InSb₃Se₂Te₄ (Cm) | PBE | theoretical band gap E_g 0.00 eV
KInSn (F4̄3m) | PBEsol (remark: doubtful) | N(E) within ~0.2 eV of E_F 0.057 states/eV per atom